DFT results

Compound, System, Functional, Remark, Result
amorphous InZnO_x (In/Zn = 1/1), nearest metal to an H on metal at an O vacancy holding one H (charge +1), r²SCAN ΔSCF, not checked against measurements; a learned potential made the glass; some sites include a lasting rearrangement of the glass, scatter (1σ) of the core-level In 3d binding-energy shift (over 7 sites where that is In) 0.28 eV
amorphous In-Ga oxide (In:Ga = 1:5), metal with a share of the trapped electrons at an O vacancy holding one H (charge -1; with two electrons trapped on metals), HSE06 ΔSCF on r²SCAN geometries, not checked against measurements; a learned potential made the glass; some sites may ionize in a larger cell; some sites include a lasting rearrangement of the glass; most sites are probably less stable than at charge +1, scatter (1σ) of the core-level In 3d binding-energy shift (over 13 sites where that is In) 0.32 eV